Computed values

formula	system	functional	remark	isotropic ²⁹Si hyperfine coupling a [MHz]	axial ²⁹Si hyperfine coupling b (A∥ = a + 2b) [MHz]
diamond cubic Si	Fe_i, charge 0, spin 1, about Td symmetry, nucleus: Si with 4 Si at 2.36 Å, 5.94 Å from the atom with the most spin, mean of 12 alike	DD-PBE0 on HSE06 geometries	the isotropic part lacks core polarization	0.83	-0.12